{"formula": "Ta3B8", "sg": "P6/mmm, hexagonal", "xc": "r2SCAN meta-GGA", "shear modulus [GPa]": 238, "Young's modulus [GPa]": 555}
{"formula": "rock-salt TiC", "xc": "DFT (PBE)", "shear modulus [GPa]": 180, "Young's modulus [GPa]": 435, "expt.": "shear modulus 186 GPa (single crystal, 298 K), Young's modulus 451 GPa (fcc)"}
{"formula": "Cs2CuHgCl6", "sg": "P42/mnm, tetragonal", "xc": "r2SCAN+rVV10", "shear modulus [GPa]": 14, "Young's modulus [GPa]": 34}
{"formula": "LaPtSi", "sg": "I41md, tetragonal", "xc": "r2SCAN meta-GGA", "shear modulus [GPa]": 39, "Young's modulus [GPa]": 105}
{"formula": "D019 Mn3Ga", "sg": "P63/mmc", "xc": "r2SCAN meta-GGA", "shear modulus [GPa]": 61.6, "Young's modulus [GPa]": 149}
{"formula": "AlMoO4", "sg": "C2/m", "xc": "r2SCAN meta-GGA", "shear modulus [GPa]": 147, "Young's modulus [GPa]": 370}
{"formula": "Rb2S3", "sg": "Cmc21, orthorhombic", "xc": "r2SCAN+rVV10", "shear modulus [GPa]": 10, "Young's modulus [GPa]": 25}
{"formula": "La6Al2CN", "sg": "Fm-3m, cubic", "xc": "r2SCAN meta-GGA", "shear modulus [GPa]": 42.9, "Young's modulus [GPa]": 105}
{"formula": "NiPd3Al4", "sg": "Im-3m, cubic", "xc": "DFT (PBE)", "shear modulus [GPa]": 49.7, "Young's modulus [GPa]": 135}
{"formula": "RbCeTe2", "sg": "R-3m, rhombohedral", "xc": "r2SCAN+rVV10", "shear modulus [GPa]": 16.5, "Young's modulus [GPa]": 42}
{"formula": "NaIn5Se5S3", "sg": "Cm, monoclinic", "xc": "r2SCAN+rVV10", "shear modulus [GPa]": 10, "Young's modulus [GPa]": 26}
{"formula": "Yb2AsI", "sg": "P63/mmc", "xc": "r2SCAN meta-GGA", "shear modulus [GPa]": 25.9, "Young's modulus [GPa]": 63}